Computed values

CaHoNi2As2 [P63/mmc], double counting: fixed, bands: r2scan, kelvin: 600
functional: r2SCAN+DMFT at 600 K with no U on the anions and a fixed double counting, paramagnetic
remark: 4f levels left out; 4f moments left out
DMFT spectral gap in the paramagnetic state: 0.0 eV
DMFT quasiparticle mass enhancement m*/mb: 1.20
DMFT electronic specific heat coefficient per formula unit: 4.5 mJ/(mol K²)
largest long-time local moment (z component, paramagnetic DMFT): 0.00 Bohr magnetons
largest instantaneous local magnetic moment along one axis from DMFT: 0.91 Bohr magnetons

LaTi2Rh2 [I4/mmm], double counting: fixed, bands: pbesol, kelvin: 600
functional: PBEsol+DMFT at 600 K with a fixed double counting, paramagnetic
DMFT spectral gap in the paramagnetic state: 0.0 eV
DMFT quasiparticle mass enhancement m*/mb: 1.13
DMFT electronic specific heat coefficient per formula unit: 15.1 mJ/(mol K²)
local magnetic moment at long times in dynamical mean-field theory: 0.16 Bohr magnetons
instantaneous on-site magnetic moment m_inst (DMFT): 1.593 Bohr magnetons

Zr4WC4 [I4/m]
functional: PBEsol+DMFT at 600 K with a fixed double counting, paramagnetic
DMFT spectral gap in the paramagnetic state: 0.0 eV
DMFT quasiparticle mass enhancement m*/mb: 1.04
DMFT electronic specific heat coefficient per formula unit: 8.9 mJ/(mol K²)
largest instantaneous local magnetic moment along one axis from DMFT: 1.70 Bohr magnetons
largest long-time local moment (z component, paramagnetic DMFT): 0.08 Bohr magnetons

HfZrMn4 [P63mc]
functional: PBEsol+DMFT at 600 K with a fixed double counting, paramagnetic
DMFT spectral gap in the paramagnetic state: 0.0 eV
DMFT quasiparticle mass enhancement m*/mb: 3.09
DMFT electronic specific heat coefficient per formula unit: 84.7 mJ/(mol K²)
largest instantaneous local magnetic moment along one axis from DMFT: 2.69 Bohr magnetons
largest long-time local moment (z component, paramagnetic DMFT): 1.76 Bohr magnetons

Mn3Al2Ge [Cmmm]
functional: r2SCAN+DMFT at 600 K with a fixed double counting, paramagnetic
DMFT spectral gap in the paramagnetic state: 0.0 eV
largest instantaneous local magnetic moment along one axis from DMFT: 2.85 Bohr magnetons
largest long-time local moment (z component, paramagnetic DMFT): 2.38 Bohr magnetons

Co2FeSi [Fm-3m]
functional: r2SCAN+DMFT at 600 K with a fixed double counting, paramagnetic
DMFT spectral gap in the paramagnetic state: 0.0 eV
largest instantaneous local magnetic moment along one axis from DMFT: 2.69 Bohr magnetons
largest long-time local moment (z component, paramagnetic DMFT): 2.47 Bohr magnetons

D019 Ti3In [P63/mmc]
functional: PBEsol+DMFT at 600 K with a fixed double counting, paramagnetic
DMFT spectral gap in the paramagnetic state: 0.0 eV
DMFT quasiparticle mass enhancement m*/mb: 1.32
DMFT electronic specific heat coefficient per formula unit: 11.5 mJ/(mol K²)
largest instantaneous local magnetic moment along one axis from DMFT: 1.69 Bohr magnetons
largest long-time local moment (z component, paramagnetic DMFT): 0.25 Bohr magnetons

MgTi4Co5 [P4/mmm]
functional: PBEsol+DMFT at 600 K with a fixed double counting, paramagnetic
DMFT spectral gap in the paramagnetic state: 0.0 eV
DMFT quasiparticle mass enhancement m*/mb: 1.60
DMFT electronic specific heat coefficient per formula unit: 42.2 mJ/(mol K²)
largest instantaneous local magnetic moment along one axis from DMFT: 1.62 Bohr magnetons
largest long-time local moment (z component, paramagnetic DMFT): 0.48 Bohr magnetons

Nb5S4 [I4/m]
functional: PBEsol+DMFT at 600 K with a fixed double counting, paramagnetic
DMFT spectral gap in the paramagnetic state: 0.0 eV
DMFT quasiparticle mass enhancement m*/mb: 1.11
DMFT electronic specific heat coefficient per formula unit: 12.3 mJ/(mol K²)
instantaneous on-site magnetic moment m_inst (DMFT): 1.691 Bohr magnetons
local magnetic moment at long times in dynamical mean-field theory: 0.09 Bohr magnetons

Co2Si3 [Pcca]
functional: PBEsol+DMFT at 600 K with a fixed double counting, paramagnetic
DMFT spectral gap in the paramagnetic state: 0.0 eV
DMFT quasiparticle mass enhancement m*/mb: 1.22
DMFT electronic specific heat coefficient per formula unit: 6.9 mJ/(mol K²)
instantaneous on-site magnetic moment m_inst (DMFT): 1.325 Bohr magnetons
local magnetic moment at long times in dynamical mean-field theory: 0.10 Bohr magnetons

Ni2MnGa [I4/mmm]
functional: r2SCAN+DMFT at 600 K with a fixed double counting, paramagnetic
DMFT spectral gap in the paramagnetic state: 0.0 eV
largest instantaneous local magnetic moment along one axis from DMFT: 3.61 Bohr magnetons
largest long-time local moment (z component, paramagnetic DMFT): 3.42 Bohr magnetons
experiment: Ni2MnGa (phase not stated): band gap 0 eV (metallic, no gap)

CaFe4B4 [P42/n]
functional: r2SCAN+DMFT at 600 K with a fixed double counting, paramagnetic
DMFT spectral gap in the paramagnetic state: 0.0 eV